derived from perturbation theory for the dielectric response (r2SCAN) predicts that PbSnGe2Te4 (R3m) has a largest principal refractive index of 6.01 and an average Ge BEC of 5.91 e.
perturbation theory (r2SCAN) gives ZnCo2Se4 (Fd-3m) (temperature: 600, bands: hse06, carriers: electrons, doping: 19) an optical dielectric constant (AMSET input) of 14.7.
r²SCAN predicts that Sn3W2O9 (P63/m) has a computed bandgap of 3.44 eV.
r2SCAN+U predicts that Ni7O8 (Fm-3m) has a density ρ of 6.27 g/cm3.
PBEsol gives AuPd2Ba2 (#64) a density ρ of 8.98 g/cm3, an energy relative to competing phases of 40 meV/atom and a density of states at the Fermi energy of 0.69 per eV per atom.
r²SCAN predicts that BeSi2O5 (#37) has a cell volume per atom of 11.6 Å³/atom.
r²SCAN predicts that V2LaB6 (#71) has a phonon-limited resistivity at 300 K along the most conductive direction (r2SCAN) of 15.39 uOhm cm, a ratio of the largest to the smallest principal resistivity calculated with r2SCAN of 1.53, a phonon-limited electrical resistivity at 77 K from the Ziman formula of 0.88 uOhm cm, a phonon-limited temperature coefficient of resistivity α (r2SCAN, 300 K) of 0.522 % per K, a r2SCAN Drude scattering time τ at 300 K of 15.0 fs and an unscreened plasma frequency ωp from the r²SCAN functional of 4.27 eV.
r2SCAN+rVV10 predicts that KVO3 (Pbcm) (temperature: 300) has a c-axis κ_lat at 300 K from first-principles Boltzmann transport (r²SCAN) of 2.15 W/(m·K).